First-principles data

| formula | symmetry | method | average volume per atom [Å3/atom] |
|---|---|---|---|
| Zr2N | I41/amd | HSE | 16.2 |
| Sc2P | P4/nmm | HSE | 18.4 |